DFT results

o-HfO<sub>2</sub> (Pca2<sub>1</sub>, No. 29) by DFT (PBE) (remark: doubtful: it includes the strain energy of another functional's geometry) -> relative total energy (Pbca phase taken as zero) 20.70 meV/atom
rutile TiO2 (P42/mnm) by DFT (PBEsol) -> relative total energy (Pbca phase taken as zero) 12.91 meV/atom
PdS<sub>2</sub> (P-3m1, No. 164) by PET-MAD-S 1.6 (machine-learned potential) (remark: doubtful: it includes the strain energy of another functional's geometry) -> relative total energy (Pbca phase taken as zero) 138.2 meV/atom